DFT results

rhombohedral BaTiO3, +2.4% (0001) biaxial strain by LMBJ -> theoretical VBM–CBM gap 3.4 eV; vs experiment: unstrained BaTiO3 (tetragonal perovskite): band gap = 3.2 eV (approximate value)
Cu1 Ga1 Mg4 (I422, tetragonal), +1.5% (100) biaxial strain by hybrid DFT (HSE06) -> theoretical VBM–CBM gap 0.0 eV
Bi1 Cd1 Cl6 Cs1 (P312, trigonal), with the lattice vectors of TlCdBiCl6 by DFT (LDA) -> theoretical VBM–CBM gap 3.7 eV
B3 Li1 N6 Sr4 (Im-3m, cubic) by r²SCAN+SOC -> theoretical VBM–CBM gap 2.6 eV
Pd1 Pt1 Ti6 (Pm-3, cubic) by hybrid DFT (HSE06) -> theoretical VBM–CBM gap 0.0 eV
Ag2 K1 Rb1 Se2 (P-3m1, trigonal) by revM11 -> theoretical VBM–CBM gap 5.6 eV
CdHgSeTe (P3m1) by SCAN+rVV10 -> theoretical VBM–CBM gap 0.0 eV
Al1 Hf4 In1 (P-6m2, hexagonal) by HSE12 -> theoretical VBM–CBM gap 0.0 eV
Ge1 Se2 Sr1 (Cm, monoclinic) by r²SCAN0 -> theoretical VBM–CBM gap 2.6 eV
TiCu5 (Cmmm) by BEEF-vdW -> theoretical VBM–CBM gap 0.0 eV
Ge4 O9 Sr1 (C2, monoclinic), with the lattice vectors of CaGe4O9 by hybrid DFT (HSE06) -> theoretical VBM–CBM gap 5.4 eV
HfZrSi (P63/mmc) by WC -> theoretical VBM–CBM gap 0.0 eV
Bi1 Hf2 Na1 O6 (R3, rhombohedral) by r²SCANh -> theoretical VBM–CBM gap 4.4 eV
Mg1 Te5 Zn4 (I-4, tetragonal) by r²SCAN0 -> theoretical VBM–CBM gap 3.4 eV
As4 Cu1 Zr2 (P-4m2, tetragonal), +1.5% (001) biaxial strain by HISS -> theoretical VBM–CBM gap 0.0 eV
Ru4NiPdAl4 (Amm2) by HISS -> theoretical VBM–CBM gap 0.0 eV